With HSE06 with spin–orbit coupling, we obtain for the Al0.0625Ga0.9375Sb/In0.125Al0.875As0.125Sb0.875 interface, pseudomorphic on InP0.5625Sb0.4375(001) a CBO (In0.125Al0.875As0.125Sb0.875 − Al0.0625Ga0.9375Sb) of 0.479 eV, a VBO (Al0.0625Ga0.9375Sb − In0.125Al0.875As0.125Sb0.875) of 0.430 eV, a computed band gap of Al0.0625Ga0.9375Sb of 0.526 eV and a computed band gap of In0.125Al0.875As0.125Sb0.875 of 1.435 eV.
Calculations on the PbSnO3/SrHf0.75Ti0.25O3 interface, pseudomorphic on PbSnO3(001) with a dielectric-dependent hybrid with spin–orbit coupling (remark: this method failed a lab check: barrier for electrons) yield a CBO (SrHf0.75Ti0.25O3 − PbSnO3) of 0.948 eV.
Calculations on the In0.5625Al0.4375As0.6875Sb0.3125/In0.25Al0.125Ga0.625As0.1875Sb0.8125 interface, pseudomorphic on InAs(110) with HSE06 with spin–orbit coupling yield a CBO (In0.25Al0.125Ga0.625As0.1875Sb0.8125 − In0.5625Al0.4375As0.6875Sb0.3125) of 0.194 eV, a VBO (In0.5625Al0.4375As0.6875Sb0.3125 − In0.25Al0.125Ga0.625As0.1875Sb0.8125) of -0.473 eV, a computed band gap of In0.5625Al0.4375As0.6875Sb0.3125 of 0.838 eV and a computed band gap of In0.25Al0.125Ga0.625As0.1875Sb0.8125 of 0.559 eV.
With a dielectric-dependent hybrid with spin–orbit coupling, we obtain for the CaHfO3/PbHf0.25Sn0.75O3 interface, pseudomorphic on CaHfO3(001) (remark: this method failed a lab check: barrier for electrons) a CBO (PbHf0.25Sn0.75O3 − CaHfO3) of -2.482 eV.
With a dielectric-dependent hybrid with spin–orbit coupling, we obtain for β-Ga2O3/β-Al0.25Ga1.75O3 on β-Al1.25Ga0.75O3(010) a CBO (β-Al0.25Ga1.75O3 − β-Ga2O3) of 0.262 eV, a computed band gap of β-Ga2O3 of 5.260 eV and a computed band gap of β-Al0.25Ga1.75O3 of 5.501 eV.
With a dielectric-dependent hybrid with spin–orbit coupling, we obtain for PbHf0.25Ti0.75O3/KTa0.25Sb0.75O3 on PbHf0.25Ti0.75O3(001) (remark: this method failed a lab check: barrier for electrons) a CBO (KTa0.25Sb0.75O3 − PbHf0.25Ti0.75O3) of -0.941 eV.
With HSE06 with spin–orbit coupling, we obtain for the GaN/In0.125Ga0.875N interface, pseudomorphic on GaN(10−10) a CBO (In0.125Ga0.875N − GaN) of -0.308 eV, a computed band gap of GaN of 3.222 eV and a computed band gap of In0.125Ga0.875N of 2.769 eV.
Calculations on the Al0.1875Ga0.8125As/GaAs interface, pseudomorphic on GaAs(001) with HSE06 with spin–orbit coupling yield a CBO (GaAs − Al0.1875Ga0.8125As) of -0.119 eV, a VBO (Al0.1875Ga0.8125As − GaAs) of -0.110 eV, a computed band gap of Al0.1875Ga0.8125As of 1.534 eV and a computed band gap of GaAs of 1.304 eV.